{"compound": "thermal ALD of Pt from CpPtMe3 and HCHO (precursor first) on Pt(111)", "system": "doses: 10 Pa for 2 s then 100 Pa for 10 s, with 5 s purges", "method": "a mean-field microkinetic model on RPBE//rev-vdW-DF2 (worse than guessing on published processes)", "remark": "this model missed its lab check; the precursor already loosens a ligand as it lands; the model has no sink for the precursor's carbon, so any that stays limits growth; no growth of Pt; that may be false, as this functional puts deposition too far uphill", "net Pt growth per cycle (100 °C) [atoms/nm²]": 0.00, "net Pt growth per cycle (200 °C) [atoms/nm²]": 0.00, "net Pt growth per cycle (300 °C) [atoms/nm²]": 0.00, "net Pt growth per cycle (400 °C) [atoms/nm²]": 0.00}